Task: estimate the DFT-r2SCAN result for WLiCsO4 (space group I-4) (remark: without LO-TO splitting).
Answer: highest Γ-point phonon frequency 974 cm⁻¹

Q: What does DFT-r2SCAN give for WO3 (space group R3) (remark: without LO-TO splitting)?
A: The highest Γ-point phonon frequency is 1003 cm⁻¹.

Q: What does DFT-r2SCAN give for cubic SnBaO3 (space group Pm-3m) (remark: without LO-TO splitting)?
A: The highest Γ-point phonon frequency is 615 cm⁻¹.
As measured, it has a highest zone-centre phonon of 723 cm⁻¹ (cubic perovskite, single crystal, LO3 mode, flux-grown, far-IR spectroscopy).

Q: What does DFT-r2SCAN give for Au3NaS2 (space group R-3m) (remark: without LO-TO splitting)?
A: The highest Γ-point phonon frequency is 352 cm⁻¹.

Q: What does DFT-r2SCAN give for HfCaRb2O4 (space group P2/c) (remark: without LO-TO splitting)?
A: The highest Γ-point phonon frequency is 602 cm⁻¹.

Q: What does r2SCAN+rVV10 give for Al2HgTe4 (space group I-4) (remark: without LO-TO splitting)?
A: The highest Γ-point phonon frequency is 332 cm⁻¹.

Q: What does r2SCAN+rVV10 give for CaCl2O4 (space group Ccce) (remark: without LO-TO splitting)?
A: The highest Γ-point phonon frequency is 854 cm⁻¹.

Q: What does r2SCAN+rVV10 give for LiScS2 (space group P-3m1) (remark: without LO-TO splitting)?
A: The highest Γ-point phonon frequency is 430 cm⁻¹.